Calculated properties

| crystal | case | method | remark | total electron ionization cross section at 8 eV [Å²] | total electron ionization cross section at 10 eV [Å²] | total electron ionization cross section at 12 eV [Å²] | total electron ionization cross section at 15 eV [Å²] | total electron ionization cross section at 20 eV [Å²] | total electron ionization cross section at 30 eV [Å²] |
|---|---|---|---|---|---|---|---|---|---|
| gaseous Ir(EtCp)(C2H4) | name: (ethylcyclopentadienyl)(ethylene)iridium | binary-encounter-Bethe (BEB) theory on Hartree-Fock orbitals with an ωB97M-V threshold | not checked against measurements; Hartree-Fock's electronic state may differ from DFT's | 0.281 | 0.973 | 2.42 | 5.19 | 10.9 | 19.2 |